## CaMg$_2$As$_2$(0001) with a SrCN$_2$(01-12) overlayer
r2SCAN+rVV10 results
work of separation per unit area: 0.83 J m-2
minimum atom–atom distance between film and substrate: 2.14 Å
interfacial dipole energy: -1.58 eV

## Fd-3m Ge(111) on R-3m Th3N4(0001)
r2SCAN+rVV10 results
minimum atom–atom distance between film and substrate: 1.88 Å

## Hf2Si on Si(001), with segregated S
DFT-r2SCAN results
interfacial energy: 0.82 J m-2

## ZrAg on ZnO(10-10)
DFT-r2SCAN results
interfacial energy: -3.61 J m-2

## SrBr$_2$(100) with a SrH$_2$(100) overlayer
r2SCAN+rVV10 results
work of separation per unit area: 0.74 J m-2
minimum atom–atom distance between film and substrate: 2.34 Å
interfacial dipole energy: 0.65 eV

## CuInSe$_2$(110)/CuInS$_2$(110) heterojunction
r2SCAN+rVV10 results
valence band lineup (CuInSe$_2$ measured from CuInS$_2$): 0.20 eV
experiment: the interface of CuInS2 with CuInSe2: valence band offset = 0.87 eV (in size, core-level XPS)

## Cu$_2$CdSnS$_4$(001) with a Bi$_2$GeO$_5$(100) overlayer
r2SCAN+rVV10 results
work of separation per unit area: 0.55 J m-2
minimum atom–atom distance between film and substrate: 2.15 Å
interfacial dipole energy: -0.17 eV

## CaMg$_2$Bi$_2$(0001) with a K$_2$Pt(111) overlayer
r2SCAN+rVV10 results
work of separation per unit area: 0.75 J m-2
minimum atom–atom distance between film and substrate: 2.60 Å
interfacial dipole energy: -1.60 eV

## interstitial F at the C49-TiSi$_2$(021)/Si(110) interface, 1.19×10¹⁴ cm⁻²
DFT-r2SCAN results
remark: another sort of site lies lower; an idealized interface; this method failed its lab check
n-type Schottky barrier height: 0.29 eV
p-type Schottky barrier height: 0.49 eV

## R3c LiTaO3(11-20) on Fm-3m Rh(110)
r2SCAN+rVV10 results
remark: an idealized interface; this method failed its lab check
inverse interface capacitance (electronic response only): -1.4 m²/F
EOT increase with ions held fixed: -0.5 Å

## TaB(010) contact to Bi$_{12}$GeO$_{20}$(100)
r2SCAN+rVV10 with HSE06 band edges results
remark: this method failed a lab check: a barrier's change between two metals on one substrate
E$_F$ − E$_v$ at the interface: 2.80 eV

## HgCdTe$_2$(001) [zincblende (100)]/AgInTe$_2$(001) heterojunction
r2SCAN+rVV10 with HSE06 band edges results
remark: not checked against measurements
valence band lineup (HgCdTe$_2$ measured from AgInTe$_2$): -0.12 eV
conduction band lineup (HgCdTe$_2$ measured from AgInTe$_2$): -0.49 eV

## junction between InAs$_{1-x}$Sb$_x$ (x = 0.1875) and Al$_x$Ga$_{1-x}$Sb (x = 0.375), (001) orientation, at the in-plane lattice constant of InAs
HSE06+SOC results
conduction band lineup (Al$_{0.375}$Ga$_{0.625}$Sb measured from InAs$_{0.8125}$Sb$_{0.1875}$): 1.180 eV
valence band lineup (InAs$_{0.8125}$Sb$_{0.1875}$ measured from Al$_{0.375}$Ga$_{0.625}$Sb): -0.228 eV
theoretical bandgap of InAs$_{0.8125}$Sb$_{0.1875}$: 0.112 eV
theoretical bandgap of Al$_{0.375}$Ga$_{0.625}$Sb: 1.064 eV

## a-Dy$_{0.7}$Si$_{0.3}$O$_{1.65}$ on 4H-SiC
dielectric-dependent PBE0 results
remark: a learned potential made the glass; 4f levels left out
theoretical gate dielectric bandgap: 6.506 eV

## V/CdTe(110) interface
DFT-r2SCAN results
interfacial energy: 0.77 J m-2

## a-ZrO$_2$–crystalline TcW interface, interfacial oxygen 4.5 nm⁻²
DFT-r2SCAN results
remark: a learned potential made the glass; this method failed its lab check
gate electrode EWF: 4.364 eV